Calculated properties

At the DFT-LDA level, NaCdAs(110) surface (F4̄3m, #216) (18.4 Å thick film) (remark: doubtful: the gap is so narrow that the bands may be crossed or inverted) shows a theoretical Eg^dir of 0.051 eV.
At the r²SCAN level, an indium substitutional on gold (In_{Au}) in auricupride (AuCu₃) (on 1 of 8 sublattice sites) (remark: doubtful) shows a substitution energy E_sub of 0.4 eV.
According to HSE06@PBE, the (001) surface of RuSe2 (Pa-3) (9.0 Å film) has a theoretical Eg^dir of 1.417 eV.
According to DD-RSH-CAM, neutral interstitial sulfur (Sᵢ) in Cd₂Zn₄S₃Se₃ (P3m1, #156) (supercell size: 48 atoms) has a theoretical largest spacing between adjacent energy levels near the Fermi level of 2.188 eV and a theoretical HOMO-LUMO energy gap ΔEHL of 2.188 eV.